Computed values

Q: What does r2SCAN give for IrBa$_2$Si$_3$ (P6/mmm)?
A: The specific surface energy of the easiest face in its most favourable termination is 0.53 J/m2.

Task: estimate the r2SCAN result for BaSc6Se9 (P-62m).
Answer: specific surface energy of the easiest face in its most favourable termination 0.30 J/m2 and Φ (lowest-energy face, lowest-energy termination) 4.99 eV

Task: estimate the r2SCAN+rVV10 result for Sr$_4$O$_3$ (Pm$\bar{3}$m).
Answer: specific surface energy of the easiest face in its most favourable termination 0.53 J/m2

Q: What does r2SCAN give for Zr$_3$KN$_4$ (R$\bar{3}$m)?
A: The specific surface energy of the easiest face in its most favourable termination is 0.62 J/m2 and the Φ (lowest-energy face, lowest-energy termination) is 2.49 eV.